[DFT (r2SCAN)] AuCu₃Sn₄ (#164) (remark: doubtful: it includes the strain energy of another functional's geometry): energy of mixing from SnCu and SnAu in the P63/mmc structure = -9.558 meV/atom